First-principles data

Ag2CdGeTeSe3 (Cm)
functional: PBE0
ΔH_mix relative to Ag2CdGeTe4 (I-42m) and Ag2CdGeSe4 (I-42m): 6.866 meV/atom

Ag2CdGeTe3Se (Cm)
functional: MS0
ΔH_mix relative to Ag2CdGeTe4 (I-42m) and Ag2CdGeSe4 (I-42m): 6.268 meV/atom